{"formula": "clean (101̄0) surface of wurtzite ZnO", "case": "surface Zn atom (bonded to 3 O, and to N of the adsorbate; 0.1 Å below the adsorbate-free surface's top heavy atom; one of 2 alike) beside the adsorbed product of the step Sn(NMe2)4 → Sn(NMe2)3* + NMe2*, coverage 0.75 × 10¹⁴ cm⁻²", "xc": "r2SCAN ΔSCF on r2SCAN+rVV10 geometries", "remark": "its lab check passed, but had no case like this; its calibration, in a metal, may not carry over; the product may have lower forms", "Zn 2p3/2 core-level binding energy (CLBE, from the surface's pre-adsorption vacuum level, aligned to one measured peak) [eV]": 1026.67}